SrCu2N2 (P2/m), (110) surface, 10.0 Å film | DFT (r2SCAN) | work function Φ: 3.50 eV
bismuth telluroiodide (BiTeI) (P6$_{3}$mc) | PET-OMat-S+D3(BJ) (machine-learned potential) | atomic volume: 37.3 Å³/atom